Simulation summary

Compound  Space group  System  Method  Remark  Result
Ti2Cr(101) surface  I4/mmm  14.5 Å film  PET-OMat-S (machine-learned potential)  -  surface energy per unit area 2.32 J m⁻²
BaMnP2O7  P-1  -  r²SCAN  -  formation energy per atom -2.75 eV/atom
Fr3KBr4  Cmmm  -  PET-MAD-S 1.6+D3(BJ) (machine-learned potential)  doubtful: it relaxed to a cell whose proportions differ from the given one's by over 8%  formation energy per atom -2.03 eV/atom
ordered In0.5Ga0.5As  Cmmm  -  mBEEF  doubtful: it includes the strain energy of another functional's geometry  formation energy per atom -0.30 eV/atom
BiCrS3  P-1  point defect Ti_Bi, 1 in 6  r²SCAN  doubtful: it includes the strain energy of another functional's geometry  substitution energy -2.37 eV
BaIr2O6  P-31m  point defect v_Ir^0, 27-atom cell  r²SCAN  -  electronic DOS in a window of about ±0.4 eV centered on the Fermi energy 0.555 states/eV per atom
SrLa2P  R3m  (11-20) surface, 6.1 Å film  HSE06  -  electronic DOS in a window of about ±0.2 eV centered on the Fermi energy 1.029 states/eV per atom
Ba2H2O2ClI  P3m1  -  HSE06  -  calculated largest energy gap near the Fermi level 4.707 eV; calculated energy gap between occupied and unoccupied states 4.707 eV
RuCo2Cu  I-4m2  -  PBEsol  doubtful  cell volume per atom 11.2 Å^3/atom
Sc6SbSe5(010) surface  C2/m  17.4 Å film  HSE06  -  calculated VBM–CBM gap 0.00 eV
YPb3  Pm-3m  point defect Ca_Y, 25% Ca  revTPSS  -  electronic DOS in a window of about ±0.4 eV centered on the Fermi energy 0.541 states/eV per atom
CsTlO2  C2/m  -  r²SCAN  -  cell volume per atom 18.4 Å^3/atom